When a surface Zr atom (bonded to 6 O, and to O and C of the adsorbate; 1.3 Å below the adsorbate-free surface's top heavy atom) beside intact adsorbed CO2 on surface-hydroxylated m-ZrO2(-111) (4.5 OH_br/nm²) (surface concentration Γ = 0.75 nm⁻²) is calculated with PBEsol ΔSCF on r2SCAN+rVV10 geometries (remark: its lab check passed, but had no case like this; its calibration, in a metal, may not carry over; a bond of the surface opens; less sure for a transition metal in a compound), the Zr 3d5/2 BE (vs. E_vac of the adsorbate-free surface, one-point calibration to experiment) is 186.16 eV. We ran PBEsol ΔSCF on r2SCAN+rVV10 geometries on a Zr atom (bonded to 4 N, and to Ni and Si of the surface) of intact adsorbed Zr(NMe2)4 on bare Pnma-NiSi(010) (shortest cell edge along b) (surface concentration Γ = 0.44 nm⁻²) (remark: its lab check passed, but had no case like this; the thin slab distorts; the surface is metastable, as it has a lower form; partly dissociated, with a bond stretched by over 18%; its calibration, in a metal, may not carry over; less sure for a transition metal in a compound) and found that its E_B(Zr 3d5/2) (E_F = 0, calibrated to one experimental line) is 180.29 eV. When a Zr atom (bonded to 4 Cl, and to F of the surface) of intact adsorbed ZrCl4 on amorphous SiO2 surface at a coverage of 4.1 F atoms per nm² (surface concentration Γ = 0.69 nm⁻²) is calculated with HSE06 ΔSCF on r2SCAN+rVV10 geometries (remark: its lab check passed, but had no case like this; one small patch, and a learned potential made the glass; the surface is metastable, as it has a lower form; its calibration, in a metal, may not carry over; less sure for a transition metal in a compound), the Zr 3d5/2 BE (vs. E_vac of the adsorbate-free surface, one-point calibration to experiment) is 188.70 eV. When a Zr atom (in C11H24N3Zr; bonded to 3 N and 2 C, and to 2 O of the surface) of reacted ZrCp(NMe2)3 (turned into C11H24N3Zr (with H from the slab, on Hf and O)) on surface-hydroxylated m-HfO2(001) (7.6 OH_br/nm²) (surface concentration Γ = 0.95 nm⁻²) is calculated with r2SCAN ΔSCF on r2SCAN+rVV10 geometries (remark: its lab check passed, but had no case like this; its calibration, in a metal, may not carry over; other products may be lower; less sure for a transition metal in a compound), the Zr 3d5/2 BE (vs. E_vac of the adsorbate-free surface, one-point calibration to experiment) is 186.01 eV. We ran PBEsol ΔSCF on r2SCAN+rVV10 geometries on a Zr atom (in C6H18N3Zr; bonded to 3 N, and to 3 N of the surface) of the adsorbed product of the step N-H* + Zr(NMe2)4 → N-Zr(NMe2)3* + HNMe2 on TiN(111) with a full NH adlayer extending the nitrogen sublattice (surface concentration Γ = 1.08 nm⁻²) (remark: its lab check passed, but had no case like this; an idealized termination; its calibration, in a metal, may not carry over; the product may have lower forms; less sure for a transition metal in a compound) and found that its E_B(Zr 3d5/2) (E_F = 0, calibrated to one experimental line) is 180.33 eV.